With HSE06 on r2SCAN geometries, we obtain for a Ga atom (bonded to 4 O at 1.81 to 1.92 Å) (the lower in coupling of 2 such) in amorphous 1:3:2 indium-gallium-zinc oxide (defect-free, quenched sample 5) (remark: such values missed their lab check; a learned potential made the glass) a NQCC C_Q for Ga-71 of 19.0 MHz. With CCSD(T)//ωB97X-D3(BJ), we obtain for dissociative ionization of gas-phase RuI(CO) by electron impact to give Ru(CO)⁺ + I + 2e⁻ (remark: not checked against measurements; a ground state's spin is unsure) a thermodynamic threshold energy at 0 K of 10.04 eV. Calculations on the reaction MoCl5 → MoCl4* + Cl* (opening one of the surface's Si-O bonds) on amorphous SiO2 with 4.1 Si-CH3 per nm² (1.45 nm² cell) with r2SCAN+rVV10 (remark: not checked against measurements; may include the release of crowding strain; one patch of a glass that a learned potential made; the slab may have a lower form) yield a reaction energy from the separated reactants to the adsorbed products of 1.18 eV. With DFT-HSE06, we obtain for an Ag atom occupying a Ga lattice site in gallium mononitride (GaN) (charge -2) a shortest Ag–N interatomic distance of 2.21 Å, an Ag–N stretching force constant for the nearest N atom of 4.9 eV/Å², a distance from Ag to each of its 2nd to 4th closest N neighbours of 2.24 Å and a radial force constant kr between Ag and each of the 2nd to 4th closest neighbouring N atoms of 4.8 eV/Å².